Computed values

crystal	space group	system	theory	volume [Å³/atom]
TaVN2	Amm2	+1.6% biaxial strain in the (001) plane	r²SCAN	10.0